[PBE] NbN (Fm-3m, no. 225) (remark: doubtful): density of states within about 0.2 eV of the Fermi level = 0.457 states/eV per atom
[WC] LiMgCl2 (P4/mmm, no. 123), under 10 GPa: density of states within about 0.2 eV of the Fermi level = 0.429 states/eV per atom, mean Fermi velocity = 4.236 10⁵ m/s
[r2SCAN] Hf2Ta3C5 (R-3m), at 4.5 GPa: density of states within about 0.2 eV of the Fermi level = 0.235 states/eV per atom
[PBE] fcc Ir (Fm-3m): density of states within about 0.2 eV of the Fermi level = 0.926 states/eV per atom, mean Fermi velocity = 7.824 10⁵ m/s
[SCAN] Ti2CN (Pmmn, no. 59), +1.6% uniaxial strain parallel to [100]: density of states within about 0.2 eV of the Fermi level = 0.268 states/eV per atom
[revTPSS] Pb2BiTaO6 (P4/mmm, no. 123), under 3 GPa: density of states within about 0.2 eV of the Fermi level = 0.177 states/eV per atom
[vdW-DF-C09] HfTiN (Cmmm), +3% biaxial strain in the (001) plane, other dimensions held: density of states within about 0.2 eV of the Fermi level = 0.471 states/eV per atom
[PBEsol] CoIr3Ni2Si3 (P3m1, no. 156): density of states within about 0.2 eV of the Fermi level = 0.787 states/eV per atom, spin polarisation near the Fermi level = -8.24 %, largest spin moment on one atom = 0.656 μB
[PBE] ordered Sn0.875Si0.125 (Cm, no. 8) (remark: doubtful): density of states within about 0.2 eV of the Fermi level = 0.068 states/eV per atom
[PBE] rock-salt HgS (Fm-3m): density of states within about 0.2 eV of the Fermi level = 0.444 states/eV per atom, mean Fermi velocity = 5.072 10⁵ m/s
[rev-vdW-DF2] MoVSe4 (P-6m2, no. 187), same cell size and shape as MoVS4: density of states within about 0.2 eV of the Fermi level = 0.477 states/eV per atom, spin polarisation near the Fermi level = -7.66 %, largest spin moment on one atom = 0.339 μB
[r²SCAN+rVV10] ordered SnSSe0.5Te0.5 (P3m1, no. 156), (0001) in-plane biaxial strain of -2%: density of states within about 0.2 eV of the Fermi level = 0.225 states/eV per atom
[LAK] Hf4ZrCN4 (Imm2, no. 44), (001) in-plane biaxial strain of -0.8%: density of states within about 0.2 eV of the Fermi level = 0.271 states/eV per atom
[rev-vdW-DF2] ZnGeS2 (P4/nmm, no. 129), under 2 GPa: density of states within about 0.2 eV of the Fermi level = 0.234 states/eV per atom
[PBE] Hf6BiSb (P-6m2, no. 187), same cell size and shape as Sc6BiSb (remark: doubtful: the average over energy may be far from the value at the Fermi level itself, and can even change the other way): density of states within about 0.2 eV of the Fermi level = 1.223 states/eV per atom
[LDA] cubic BaPbO3 (Pm-3m, no. 221): density of states within about 0.2 eV of the Fermi level = 0.139 states/eV per atom